Crystal & Symmetry & System & Functional & Shortest distance between the two B atoms [Å] \\
\hline
Ba4BO7 & P1, #1 & two dopants in close proximity & DFT-r2SCAN & 1.471 \\